With DFT-PBEsol, we obtain for Ti<sub>2</sub>Ni<sub>2</sub>GeSi(010) (space group P2<sub>1</sub>/m) (3.7 Å thick film) a work function of 4.52 eV.

With DFT (LDA), we obtain for an ultrathin sheet of WCTe (space group Cmc2<sub>1</sub>) (1 ML) a work function of 4.47 eV.

Calculations on the (100) surface of WMoSi4 (space group C2/m) (7.8 Å film) with DFT-PBE yield a work function of 4.58 eV.

With DFT-PBE, we obtain for Ti<sub>2</sub>NbN<sub>3</sub>(001) (space group Immm) (4.5 Å thick film) a work function of 3.36 eV.

Calculations on TiN(001) (6.4 Å thick film) with DFT-PBE yield a work function of 2.88 eV. Experiment gives TiN (Fm-3m) a work function of 4.6 eV.

Calculations on NbNiAl<sub>2</sub>(100) (space group I-4m2) (7.5 Å thick film) with DFT-r2SCAN yield a work function of 4.04 eV.

Calculations on a thin (11-20)-oriented layer of VTaC<sub>2</sub> (around 9 Å thick, {110} surface in the parent cubic setting, substitutional Mo on the outermost V sites) with WC yield a work function of 4.17 eV.

Calculations on the (11-20) surface of L11 PtCu (space group R-3m) (6.8 Å film) with DFT (LDA) yield a work function of 5.03 eV.

With DFT-PBEsol, we obtain for TaNbSb<sub>2</sub>(010) (space group Imm2) (5.6 Å thick film) a work function of 4.24 eV.

Calculations on Ta<sub>2</sub>Nb<sub>2</sub>C<sub>3</sub>(11-20) (space group R3m) (4.7 Å thick film) with DFT-PBEsol yield a work function of 3.92 eV.

Calculations on Hf<sub>3</sub>ZrCN(010) (space group Amm2) (3.8 Å thick film) with DFT-PBE yield a work function of 3.14 eV.

Calculations on NiZnInSb(11-20) (space group P3m1) (6.4 Å thick film) with DFT-PBE yield a work function of 4.51 eV.

With DFT (LDA), we obtain for a (11-20) film of Bi (about 12 Å thick) a work function of 4.52 eV.

With DFT-PBE, we obtain for a thin (110)-oriented layer of IrCoAl<sub>2</sub> (≈8 Å thick, Al → Ge substitution at the outermost Al sites) a work function of 4.78 eV.

Calculations on the (110) surface of NbTaMo2 (space group Fm-3m) (9.0 Å film) with DFT (LDA) yield a work function of 4.75 eV.

Calculations on the (010) surface of NiZnS4 (space group P21/c) (5.7 Å film) with DFT (LDA) yield a work function of 5.18 eV.